Simulation summary

formula  case  theory  remark  energy relative to the same capacitor with a polar film [meV per formula unit]  part of the energy relative to the polar capacitor that comes from the two interfaces and the field [J/m²]
short-circuited metal-insulator-metal stack of Ir(110), tetragonal P42/nmc HfO$_2$(100) and Ir(110)  8-cation-plane film at the polar phase's lattice, pseudocubic indices, 4-fold axis in-plane ∥ the polar phase's long axis, fcc Ir strained to fit the film, abrupt single-domain  r²SCAN+rVV10  not checked against measurements  79  -0.11